Simulation summary

Formula  System  Functional  Remark  Core-level C 1s binding-energy shift (relative to C bonded to 2 H, O and C in gaseous glycol, a mean over 2 such atoms) [eV]  Initial-state part of the C 1s shift (relative to C bonded to 2 H, O and C in gaseous glycol, a mean over 2 such atoms) [eV]  Final-state (screening) part of the C 1s shift (relative to C bonded to 2 H, O and C in gaseous glycol, a mean over 2 such atoms) [eV]
α-cristobalite SiO₂(101) slab with single (Q3) silanols at a coverage of 4.9 nm⁻²  C atom (in C2H5Cl2HfO2; bonded to 2 H, O and C; one of 2 alike) of the adsorbed product of the step O-HfCl3* + glycol → O-HfCl2(OCH2CH2OH)* + HCl (earlier: HfCl4 binds at O-H and loses Cl as HCl), θ = 0.61 nm⁻²  r²SCAN ΔSCF on r²SCAN+rVV10 geometries  not checked against measurements; the product may have lower forms  0.15  1.18  -1.03